Q: What does HSE06 give for Cd_Ga in orthorhombic Gd3GaO in C222, orthorhombic (1 out of 6)?
A: The net magnetic moment of the simulation cell (spin only) is 0.249 μB and the maximum local spin moment is 7.097 μB.

Q: What does r2SCAN+rVV10 give for Be substituting for Si in Ba3SiO5 in I4/mcm (1 in 4)?
A: The net magnetic moment of the simulation cell (spin only) is 2 μB and the maximum local spin moment is 0.386 μB.

Q: What does SOGGA give for As_Ti in tetragonal STO (1 out of 8) (remark: doubtful)?
A: The net magnetic moment of the simulation cell (spin only) is 0.259 μB and the maximum local spin moment is 0.056 μB.

Task: estimate the rVV10 result for P_Se (site 1 of 4) in hexagonal In3GaSe4 in P-6m2, hexagonal (1 out of 24) (remark: doubtful).
Answer: net magnetic moment of the simulation cell (spin only) 0.124 μB and maximum local spin moment 0.030 μB

Task: estimate the r2SCAN+rVV10 result for Pb_Ag in a sheet of Ag2HfCl6 (1 out of 8) (remark: doubtful).
Answer: net magnetic moment of the simulation cell (spin only) 0.500 μB and maximum local spin moment 0.069 μB

Task: estimate the LDA result for neutral H_i in hexagonal BeO (beryllia) in P6_3/m, hexagonal (36 atoms per supercell).
Answer: net magnetic moment of the simulation cell (spin only) 1 μB and maximum local spin moment 0.234 μB

Q: What does LDA give for neutral V_Ca in orthorhombic Ca2PtO4 in Cmmm, orthorhombic (28 atoms per supercell) (remark: doubtful: the moment doesn't fit the electron count, so bands are partly filled on this k-mesh)?
A: The net magnetic moment of the simulation cell (spin only) is 0.504 μB and the maximum local spin moment is 0.053 μB.

Task: estimate the mTASK result for Ir_Ru in FeSi-type ruthenium monosilicide in P2_13, cubic (Ir doping level: 25%) (remark: doubtful: the moment doesn't fit the electron count, so bands are partly filled on this k-mesh).
Answer: net magnetic moment of the simulation cell (spin only) 0.549 μB and maximum local spin moment 0.167 μB

Q: What does r2SCAN give for Mn substituting for Fe in FePS in P21/c (1 in 12)?
A: The net magnetic moment of the simulation cell (spin only) is 1 μB and the maximum local spin moment is 1.444 μB.

Q: What does PBEsol give for As_O in rhombohedral Rb2CdSe2O6 in R-3m, rhombohedral (1 out of 24)?
A: The net magnetic moment of the simulation cell (spin only) is 1 μB and the maximum local spin moment is 0.383 μB.

Q: What does PBEsol+U give for Ni_Li in lithium niobite (LiNbO2) (1 out of 8)?
A: The net magnetic moment of the simulation cell (spin only) is 1 μB and the maximum local spin moment is 1.247 μB.

Task: estimate the BLYP result for Cd_Ni in rhombohedral Ba3NiO4 in R-3c, rhombohedral (1 out of 4).
Answer: net magnetic moment of the simulation cell (spin only) 6 μB and maximum local spin moment 1.262 μB

Q: What does vdW-DF-cx give for Pb substituting for Li (next to 4 Li and 4 Si) in Li2MgSi in F-43m (1 in 32) (remark: doubtful)?
A: The net magnetic moment of the simulation cell (spin only) is 0.000 μB and the maximum local spin moment is 0.000 μB.

Task: estimate the N12 result for P substituting for Sn in antiperovskite Ca3SnO in Pm-3m (1 in 8) (remark: doubtful).
Answer: net magnetic moment of the simulation cell (spin only) 0.000 μB and maximum local spin moment 0.000 μB

Task: estimate the r2SCAN result for Ni substituting for Ir in NaBaIrH6 in F-43m (1 in 4).
Answer: net magnetic moment of the simulation cell (spin only) 1 μB and maximum local spin moment 0.408 μB

Q: What does optB88-vdW give for Ag_Mn (next to 4 Al and 4 Mn) in cubic Mn2CoAl in F-43m, cubic (Ag doping level: 6.25%) (remark: doubtful: the moment doesn't fit the electron count, so bands are partly filled on this k-mesh)?
A: The net magnetic moment of the simulation cell (spin only) is 53.85 μB and the maximum local spin moment is 3.172 μB.

Task: estimate the PBEsol result for neutral V_In (site 2 of 2) in monoclinic Sc5In2GaN8 in Cm, monoclinic (32 atoms per supercell) (remark: doubtful: the moment doesn't fit the electron count, so bands are partly filled on this k-mesh).
Answer: net magnetic moment of the simulation cell (spin only) 0.551 μB and maximum local spin moment 0.095 μB

Task: estimate the LDA result for a neutral I vacancy (next to 3 Sr) in a sheet of Sr2CaI6 (45-atom cell) (remark: doubtful).
Answer: net magnetic moment of the simulation cell (spin only) 0.000 μB and maximum local spin moment 0.000 μB

Task: estimate the HSE06 result for a neutral Ta interstitial in Ta2Mo2Se5Te3 in P3m1 (36-atom cell) (remark: doubtful: the cells may differ in a second way, such as a distortion that only some of them made, so their differences needn't come from the stated change).
Answer: net magnetic moment of the simulation cell (spin only) 0.029 μB and maximum local spin moment 0.014 μB

Task: estimate the r2SCAN result for neutral Ru_Mn in trigonal Mn2RuC6N6 in P-31m, trigonal (30 atoms per supercell).
Answer: net magnetic moment of the simulation cell (spin only) 5 μB and maximum local spin moment 4.537 μB

Task: estimate the SOGGA result for Ba_Rb in tetragonal RbNaMg2P2 in P4mm, tetragonal (1 out of 8) (remark: doubtful).
Answer: net magnetic moment of the simulation cell (spin only) 0.498 μB and maximum local spin moment 0.018 μB

Q: What does HSE06 give for S_P (site 3 of 4) in rhombohedral InAl6P4As3 in R3m, rhombohedral (1 out of 12) (remark: doubtful)?
A: The net magnetic moment of the simulation cell (spin only) is 0.500 μB and the maximum local spin moment is 0.016 μB.

Task: estimate the r2SCAN+rVV10 result for In substituting for Mo in scheelite-type BaMoO4 in I41/a (1 in 4).
Answer: net magnetic moment of the simulation cell (spin only) 3 μB and maximum local spin moment 0.841 μB

Q: What does rVV10 give for Fe_S (site 1 of 3) in monoclinic ZrS3 (zirconium trisulfide) in P2_1/m, monoclinic (Fe doping level: 2.78%)?
A: The net magnetic moment of the simulation cell (spin only) is 2 μB and the maximum local spin moment is 2.135 μB.

Q: What does LDA give for Ge substituting for N in ZnCN2 in C2 (1 in 16)?
A: The net magnetic moment of the simulation cell (spin only) is 1 μB and the maximum local spin moment is 0.463 μB.

Q: What does PBEsol give for Cu_Ge in alpha-PbO2-type germania in Pbcn, orthorhombic (1 out of 8)?
A: The net magnetic moment of the simulation cell (spin only) is 1 μB and the maximum local spin moment is 0.491 μB.

Task: estimate the rSCAN result for neutral V_Ga (site 1 of 2) in trigonal InGa2AlP4 in P3m1, trigonal (32 atoms per supercell) (remark: doubtful: the moment doesn't fit the electron count, so bands are partly filled on this k-mesh).
Answer: net magnetic moment of the simulation cell (spin only) 1.556 μB and maximum local spin moment 0.218 μB

Q: What does PBEsol give for Cl substituting for S (next to 6 Ca) in Ca2MgS3 in P-3m1 (1 in 12) (remark: doubtful)?
A: The net magnetic moment of the simulation cell (spin only) is 0.336 μB and the maximum local spin moment is 0.015 μB.

Q: What does r2SCAN give for S substituting for Cl (14-fold site) in YH6Cu3O6Cl3 in P-3m1 (1 in 6) (remark: not the ground state; doubtful: the cells may be in different spin or electronic states, so their differences needn't come from the stated change)?
A: The net magnetic moment of the simulation cell (spin only) is 5 μB.

Task: estimate the HLE17 result for Se_Cl (site 2 of 3) in monoclinic YBiCl6 in C2, monoclinic (1 out of 24).
Answer: net magnetic moment of the simulation cell (spin only) 1.007 μB and maximum local spin moment 0.608 μB

Task: estimate the PBEsol result for Ge_Ga in monoclinic AuGaS2 in Cc, monoclinic (1 out of 8).
Answer: net magnetic moment of the simulation cell (spin only) 0.928 μB and maximum local spin moment 0.149 μB

Task: estimate the rVV10 result for I_S (site 2 of 5) in trigonal Hf4ZrS5Se5 in P3m1, trigonal (1 out of 15) (remark: doubtful).
Answer: net magnetic moment of the simulation cell (spin only) 0.477 μB and maximum local spin moment 0.066 μB